| Crystal | System | Theory | Remark | Activation energy relative to the separately adsorbed reactants [eV] |
|---|---|---|---|---|
| the reaction Ru(cymene)* + O* → Ru(cyclo[C(C(CH3)2)CHCHC(CH3)CHCH])* + OH* on Ru(0001) | cymene: p-cymene | RPBE//rev-vdW-DF2 | the barrier may be too low, as DFT didn't follow the whole path | 1.42 |
| step MoO2Cl2* + Si* → MoO2Cl* + SiCl* on Mo(110) with a preadsorbed Si coverage of 16.9 nm⁻² | 1.12 nm² cell | optB88-vdW//rev-vdW-DF2 | the same calculation in rev-vdW-DF2 missed its lab check on clean surfaces' barriers; the surface itself rearranges; the layer rearranges into a higher form than its reference, and a lower one may exist; a ligand has nearly left the adsorbed molecule | 0.83 |
| step in which adsorbed CH2C and adsorbed O react to give adsorbed CHC and adsorbed OH on Rh(211) | - | rev-vdW-DF2 | this method missed its lab check | 1.19 |
| the reaction C2H5* + O* → CH3CH* + OH* on Ir(111) | - | rev-vdW-DF2 | this method missed its lab check | 1.17 |